Calculated properties

| Formula | Space group | Case | Theory | Remark | Result |
|---|---|---|---|---|---|
| In-Ga-O in the amorphous phase (In:Ga at. ratio 2:1) | - | O atom (bonded to 2 In and 1 Ga; 3.28 Å from the defect) at an O vacancy (charge 0; the missing O was bonded to 4 In; nearest metals In at 1.6 Å, In at 2.2 Å, In at 2.2 Å, In at 2.6 Å and In at 3.6 Å) | r2SCAN meta-GGA | not checked against measurements; a learned potential made the glass; with the core hole its sign may differ | initial-state O 1s core-level shift (CLS) from the mean O binding energy in the defect-free film -0.43 eV; O 1s binding energy shift in the initial-state approximation, relative to the same atom without the defect 0.12 eV |
| β-Si3N4(0001) with 6.0 NH2 and 6.0 NH per nm² and a NH2-for-F exchange density of 4.0 nm⁻² | - | one impact of a neutral 50 eV Ar atom, normal impact, aimed 0.1 Å from the top Si atom, perpendicular distances of the path 0.54 Å to H 0.8 Å above the top and 0.95 Å to N level with the top, slab temperature 0 K, depth zero at the host's highest atom, positive into the slab, negative above | r2SCAN molecular dynamics | one trajectory, not a mean | ΔPE at 0.8 fs -0.01 eV; ΔPE at 5 fs 0.05 eV; ΔPE at 9.2 fs 0.77 eV; ΔPE at 13.4 fs 4.56 eV; ΔPE at 18 fs 9.24 eV; ΔPE at 23.3 fs 10.38 eV |
| ZrSi2 | Cmcm, no. 63 | antimony diffusing interstitially, with b the longest axis and c the shortest | RPBE on r2SCAN geometries | not checked against measurements | migration energy in the (010) plane 2.04 eV; upper bound on the 3D migration barrier 3.26 eV; highest saddle-point energy along the Sb diffusion path relative to bulk Sb 6.12 eV |
| thermal ALD of TiSi on Si-terminated TiSi(210) (axes b < c < a) from Ti(CH3)2Cp2, then SiH2Cl2 | - | doses: 10 Pa for 2 s then 100 Pa for 10 s, with 5 s purges | a mean-field microkinetic model on r2SCAN+rVV10//rev-vdW-DF2 (worse than guessing on published processes) | this model missed its lab check; growth from the precursor alone may be false; the model has no sink for the precursor's carbon, so any that stays limits growth; some by-products' volatility is assumed; no growth of TiSi, with solid SiC favoured; that may be false, as this functional puts deposition too far uphill | net per-cycle Si growth at 400 °C 0.00 atoms/nm²; net per-cycle Ti growth at 400 °C 0.00 atoms/nm² |
| bixbyite In2O3 | Ia-3 | interstitial N, charge +2, spin 1/2, about C1 symmetry, nucleus: O with 1 N at 1.34 Å and 2 In at 2.21 to 2.27 Å, 1.34 Å from the atom with the most spin | PBEsol on HSE06 geometries | - | ¹⁷O A_iso -6.07 MHz; uniaxial hyperfine constant b of the oxygen-17 nucleus (A∥ = a + 2b) -25.4 MHz; nuclear quadrupole coupling constant of ¹⁷O -9.97 MHz; atomic spin population (Voronoi partitioning) 0.146 electrons |
| isolated slab with 6 metal-atom layers built from bulk ferroelectric Pca21 Hf0.5Zr0.5O2 in the (010) orientation | - | polarization ∥ c, Hf and Zr in alternate planes, 1 replacement(s) of 3 O by 2 N on every face per 27 Å² cell | HSE06 on r2SCAN+rVV10 geometries | not checked against measurements; the bare film is only metastable | net energy cost per swap of 3 O in the bare film for 2 N, supplied by NH3 with loss of H2O (negative if downhill) 4.537 eV; ionization potential change ΔI compared with the bare slab (bulk valence band top to vacuum level, both faces averaged) -1.08 eV |
| near-interface B_Si in the SiO2/Si3N4 system | - | 0.8 Å from interface 2 in a-SiO2, coordinated by 1 N and 3 O | HSE06 hybrid DFT | one site in one model; one charge is only metastable; this method missed its lab check | thermodynamic charge-state transition energy (+1/0) measured from the valence band top of amorphous Si3N4 -0.57 eV; EC − Et (+1/0, a-Si3N4) 5.02 eV; thermodynamic charge-state transition energy (+1/0) measured from the valence band top of amorphous SiO2 1.76 eV; EC − Et (+1/0, a-SiO2) 5.71 eV |
| aqueous conversion of [Co(C7H4O3)(H2O)4] (octahedral, quartet, ligand bound by 1 carboxyl O and 1 phenolic O) to [Co(C7H4O3)(H2O)3] (trigonal bipyramidal, quartet, ligand bound by 1 carboxyl O and 1 phenolic O) | - | balanced by liquid water; ligand, in any protonation state: salicylate | ωB97M-V/SMD//B3LYP-D4 with no outer waters | not checked against measurements | standard Gibbs energy change at 25 °C 9.0 kJ mol⁻¹ |
| hydroxylated m-HfO2(-111) with 2.3 terminal and 2.3 bridging OH groups per nm² | - | band of the antisymmetric Mo-O stretch of O bonded to Hf and Mo (one mode per cell) at the reacting site after the step O-MoO2Cl* + H2O → O-MoO2(OH)* + HCl (earlier: MoO2Cl2 binds at O-H and loses Cl as HCl), 1.3 nm² surface cell | DFT (PBEsol) | not checked against measurements; the product may have lower forms | IR intensity per cell from the dynamic dipole normal to the surface 2.3 km/mol |
| W(111)/w-Al0.86B0.14N(0001)/W(111) capacitor in short circuit | - | 8 cation planes thick, ordered alloy with zigzag chains of the rarer cation, bcc W strained to fit the film, abrupt single-domain model, at the interface that the polarization points toward | r2SCAN+rVV10 | not checked against measurements; the film reconstructed here | N(film)–W(electrode) contacts per unit interface area 3.6 per nm²; shortest distance from a film nitrogen atom to an electrode tungsten atom 2.18 Å; mean contact distance d(N_film–W_electrode) 2.30 Å; B(film)–W(electrode) contacts per unit interface area 1.8 per nm²; shortest distance from a film boron atom to an electrode tungsten atom 2.55 Å; mean contact distance d(B_film–W_electrode) 2.55 Å |
| F/W(110) with 14.2 F per nm² added to the bare surface | - | one impact of a neutral 15 eV Ar atom, incident along the normal, aimed at a point 0.1 Å from the middle of the widest gap between the top atoms, on a line that passes 1.92 Å from F 1.6 Å above the top and 1.74 Å from F 1.2 Å above the top, slab at 0 K, depths below the host's highest atom, negative above it | r2SCAN molecular dynamics | one trajectory, not a mean | projectile KE after 55.1 fs 3.23 eV; projectile KE after 69.2 fs 4.46 eV; projectile KE after 82.9 fs 4.95 eV; projectile KE after 96.1 fs 5.15 eV; projectile KE after 109.1 fs 5.19 eV |
| Si(NH2)3-OSiH3 + H2PO4⁻ reaction in water (Si–O cleavage, silicon oxynitride cluster model) | - | plus 3 explicit H2O, etchant conc. 1 M, proceeding associatively | ωB97M-V/SMD//B3LYP-D4 | this method missed its lab check | ΔEel(separated reactants → product complex) -116.5 kJ mol⁻¹ |